First-principles data

a 6-layer stack of BN in Ab Ca Ab Ca Ab Bc stacking, sites lettered from the bottom, anions in capitals by rev-vdW-DF2 (remark: not checked against measurements) => computed band gap Eg 4.22 eV
Ti diffusion along the (11-21)[1-100] symmetric tilt grain boundary in hcp Ru by RPBE (remark: the same calculation in r2SCAN missed its lab check) => energy of substitutional Ti above the most favourable Ti configuration there 0.00 eV, energy of the Ti_Ru–v_Ru pair above the most favourable Ti configuration there 1.64 eV
zinc blende AlN co-doped with 4.17% Mg and 4.17% Ge on the cation sites, zero stress, one Al₄₄Mg₂Ge₂N₄₈ special quasirandom structure (SQS) by DFT-LDA (remark: not checked against measurements) => lattice parameter a 4.357 Å
hydroxylated hexagonal La2O3(0001), with 10.0 OH per nm², C atom (in C7H11HfN; bonded to 3 H and N; one of 2 alike) of the adsorbed product of the step O-H* + O-Hf(C5H5)(NMe2)2* → (O)2Hf(C5H5)(NMe2)* + HNMe2 (earlier: HfCp(NMe2)3 binds at O-H and loses NMe2 as HNMe2), coverage 0.83 per nm² by HSE06 ΔSCF on r²SCAN+rVV10 geometries (remark: not checked against measurements; one of several forms of this termination; the surface is metastable, as it has a lower form; the product may have lower forms; a little less sure, as it converged slowly) => BE(C 1s) − BE(C 1s of C bound to 3 H and one N in gas-phase HfCp(NMe2)3) -0.89 eV
Si(100)-(2×1)-H phase with all dimers doubly occupied as H–Si–Si–H, band of the C-C stretch of CH3 bonded to C (mixed with the skeletal bend at C bonded to three C and Hf; 2 modes per cell) at the reacting site after the step Si-H* + Hf(MeCp)2Me(OMe) → Si-Hf(MeCp)2(OMe)* + CH4, A_cell = 1.2 nm² by rev-vdW-DF2 (remark: not checked against measurements; the product may have lower forms) => IR intensity per cell with the field normal to the surface 0.2 km/mol
NH₂- and NH-covered beta-phase Si₃N₄(0001) (6.0 and 6.0 per nm², respectively), Co atom (in a molecule with no bond to the surface; bonded to 5 C and Co; one of 2 alike) of intact adsorbed dicobalt hexacarbonyl tert-butylacetylene, at a coverage of 0.67/nm² by r²SCAN+rVV10 => shortest Co–C bond 1.74 Å, maximum Co–C bond length 1.97 Å, r(Co-Co) 2.45 Å, height above the topmost non-hydrogen atom of the adsorbate-free surface 3.6 Å
Co(PF₃)₂* dissociation into Co(PF₃)* and PF₃* on the Co/Si-terminated CoSi₂(110) surface by harmonic transition-state theory on optB88-vdW//rev-vdW-DF2 (remark: the same calculation in rev-vdW-DF2 missed its lab check on barriers) => log10(k1/s⁻¹), forward step, T = 200 °C 8.3, log10(k1/s⁻¹), forward step, T = 300 °C 9.1, log10(k1/s⁻¹), forward step, T = 400 °C 9.7, log10 of the reverse rate constant in s⁻¹ at 300 °C, per site at unit coverages -4.1
Ni(111) with one atom added on the surface, reaction Ni* + PF3(g) → Ni(PF3)(g) at the added Ni atom (originally bonded to 3 Ni), A = 1.30 nm² per surface cell by RPBE//r²SCAN+rVV10 (remark: not checked against measurements) => net reaction energy per atom removed 1.36 eV